First-principles data

Calculations on the aqueous half-reaction [MoCl3(OH)(H2O)2] + e⁻ ⇌ [MoCl3(OH)(H2O)2]⁻ with r²SCAN-D4/SMD//B3LYP-D4 with 12 explicit outer waters (remark: the method's mean absolute error on like measurements is 0.30 V) yield an E⁰ vs. standard hydrogen electrode of -0.02 V.
With a collision-limit estimate on ωB97M-V//PBE0-D3(BJ), we obtain for the gas-phase reaction InMe2(CF3) → InMe(CF3) + Me (remark: not checked against measurements) a log10 of the upper limit to the high-pressure-limit rate constant (s⁻¹) at 200 °C of -12.6, a log10 of the upper limit to the high-pressure-limit rate constant (s⁻¹) at 300 °C of -7.3 and a log10 of the upper limit to the high-pressure-limit rate constant (s⁻¹) at 400 °C of -3.6.
With r²SCAN + one-dimensional multiphonon theory with HSE06 coupling, we obtain for Ta_i in 4H-SiC (#186) (total magnetic moment 0 μB for q = +3 and 1 μB for q = +2) (remark: the repulsion is overstated; such values missed their lab check badly, and real capture can be far faster) a σ_p (direct multiphonon, 300 K, q = +2) of 7e-21 cm².
Calculations on the reaction Si-O + H2 → Si-H + H-O of one molecule with one Si-O bond in amorphous-phase HfSiO4 (one bond chosen for product stability, 1.6 Å long, coordination 4 O at the attacked Si and 2 Si at the leaving O, angle at that O 130°) with r²SCAN on r²SCAN+rVV10 geometries (remark: the same calculation in r2SCAN+rVV10 missed its lab check on reaction energies; a learned potential made the glass; the search is unsure in glasses with a metal; the attacked bond doesn't fully break) yield an energy of the product minus that of the free molecule plus the empty glass of 0.31 eV.
Calculations on Ta((CH3)3CNH)(NH3) adsorbed on N-terminated ε-TaN(10-11) with rev-vdW-DF2 (remark: this method missed its lab check) yield a formation energy (reference phases: Ta(s), CH4(g), NH3(g), H2(g)) of 0.40 eV.
Calculations on Au on Al's site in α-Al2O3 (R-3c) (charge +2) with DFT-r2SCAN (remark: such values missed their lab check) yield an initial-state ΔE_B(O 1s) w.r.t. perfect crystal (avg. of 3 atoms at r = 2.0 Å from defect center, lower-valued of 2 site types at this r) of 2.30 eV, an oxygen 1s initial-state chemical shift in binding energy, referenced to the perfect lattice and averaged over the 3 atoms in the higher-valued of 2 distinct sets lying 2.0 Å from the centre of the defect of 2.61 eV and an initial-state O 1s core-level binding-energy shift relative to the perfect crystal, averaged over 3 atoms 3.2 Å from the defect center of 0.79 eV.
With DFT-r2SCAN, we obtain for an O atom (bonded to 3 Ga; 2.61 Å from the defect) at interstitial H (charge -1; as H on metal; nearest metals Ga at 1.6 Å, Ga at 2.5 Å, In at 2.7 Å, Ga at 2.9 Å and Ga at 3.4 Å) in a-InGaZnO (In:Ga:Zn = 1:4:1) (remark: not checked against measurements; a learned potential made the glass; usually not the lowest form at this charge; without the cell's charged background, about 0.2 eV higher per unit of positive charge; with the core hole its sign may differ) an initial-state O 1s binding energy relative to the average for oxygen in the defect-free film of -0.57 eV and an initial-state ΔBE(O 1s) vs. the same atom without the defect of -0.04 eV.
With ωB97M-V/SMD//B3LYP-D4 with 12 explicit outer waters, we obtain for [CrF5(H2O)]2- (solvent: water) (six-coordinate octahedral, total spin 3/2) a total IAO charge on the outer water molecules of -0.40 e.
With DFT-r2SCAN, we obtain for an In atom (bonded to 4 O; to 5 O without the defect; 3.62 Å from the defect) at an O vacancy holding one H (charge -1; as H on metal; the missing O was bonded to 2 In and 1 Zn; nearest metals In at 1.9 Å, Zn at 2.2 Å, In at 2.2 Å, Ga at 3.3 Å and Ga at 3.6 Å) in InGaZnO4 with an amorphous structure (remark: such values missed their lab check, which had only other elements; a learned potential made the glass; it may ionize in a larger cell; metals trap two of the electrons, and in HSE06 such forms are almost never as stable as charge +1; includes a lasting rearrangement of the glass; the sign means little, as η is near 1) a ¹¹⁵In quadrupolar coupling constant C_Q of -189 MHz and an asymmetry parameter η of the electric field gradient tensor of 0.94.
Calculations on S-site I in free-standing 2H-WS2 single layer with DFT-HSE06 (remark: such sites, shapes and spins missed their lab check) yield a total magnetic moment (spin only) in charge state +1 of 0.0 μB, a d_NN(I–W), q = +1 of 2.75 Å, a net atomic charge of I from Bader analysis, charge state +1 of -0.15 e, a total magnetic moment (spin only) in charge state 0 of 1 μB, a d_NN(I–W), q = 0 of 2.80 Å and a net atomic charge of I from Bader analysis, charge state 0 of -0.23 e.
With r²SCAN on HSE06 geometries, we obtain for V_Ge in α-Ge (at the measured lattice, charge -3, spin 1/2, about C1 symmetry, nucleus: Ge with 3 Ge at 2.49 to 2.54 Å, 3.19 Å from the atom with the most spin) (remark: probably depends on the cell's size; sensitive to the k-mesh; the isotropic part lacks core polarization) a ⁷³Ge isotropic HF parameter a of -127 MHz and a b(⁷³Ge) (hyperfine tensor with A∥ = a + 2b) of -4.55 MHz.
Calculations on an O atom (neighbours Zn at 1.88 Å (which has 4 O), Zn at 1.94 Å (4 O), Zn at 2.00 Å (4 O); 1.52 Å from the defect) at an O vacancy holding one H (charge -1; as H on metal; the missing O was bonded to 1 Ga and 2 Zn; nearest metals Zn at 1.6 Å, Zn at 1.9 Å, Ga at 2.0 Å, Zn at 2.9 Å and Ga at 3.3 Å) in a-InGaZnO (In:Ga:Zn = 1:1:2) with LAK ΔSCF on r²SCAN geometries (remark: not checked against measurements; a learned potential made the glass; it may ionize in a larger cell; metals trap two of the electrons, and in HSE06 such forms are almost never as stable as charge +1; without the cell's charged background, about 0.2 eV higher per unit of positive charge) yield a XPS chemical shift ΔE_b of the O 1s level relative to its mean in the defect-free film of -1.41 eV.
Calculations on a surface Si atom (bonded to 3 N, and to C of the adsorbate; 1.3 Å below the adsorbate-free surface's top heavy atom) beside reacted InMe3 (split into C2H6In (on N) and CH3 (on Si)) on NH2/NH-terminated a-Si3N4 (4.3 NH2 nm⁻², 4.3 NH nm⁻²) (adsorbed at an areal density of 0.86/nm²) with PBEsol ΔSCF on r²SCAN+rVV10 geometries (remark: its lab check passed, but had no case like this; one small patch, and a learned potential made the glass; the surface is metastable, as it has a lower form; other products may be lower) yield a Si 2p3/2 binding energy (referenced to the vacuum level of the adsorbate-free surface, calibrated to one measured line) of 105.15 eV and a ΔE_B(Si 2p3/2) relative to the substrate line of 0.04 eV.
With DFT-r2SCAN, we obtain for aluminum impurity atoms dissolved in TaC (tantalum carbide) (#225) (chemical-potential range limited by precipitation of the pure elements or by vacancies forming spontaneously, without other compounds as competing phases) (remark: this method missed its lab check) an equilibrium activation energy for diffusion by the Ta vacancy mechanism, relative to its most stable site (Ta-rich limit) of 7.69 eV, a Ta-rich equilibrium activation enthalpy of diffusion via V_C, with its most stable site as the zero of energy of 6.78 eV, a C-rich equilibrium activation enthalpy of diffusion via V_Ta, with its most stable site as the zero of energy of 7.06 eV and an equilibrium activation energy for diffusion by the C vacancy mechanism, relative to its most stable site (C-rich limit) of 8.67 eV.
With scalar-relativistic r²SCAN, we obtain for a two-atom system of uncharged Mn and Pb in free space (lowest electronic state located, positive if the negative end points away from Pb) a μ at 2.4 Å separation of -2.03 D.
Calculations on a single Rh adatom on bare Si(100), with buckled dimers (p(2×2)) (including any reaction with the surface) with HSE06+D3(BJ)//r²SCAN+rVV10 (remark: the same calculation in r2SCAN+rVV10 missed its lab check; an atom lies within the surface; it reacts with the surface, and a lower structure may well be missing; the program warned about an electronic state) yield a binding energy relative to the free atom (positive = bound) of 4.78 eV.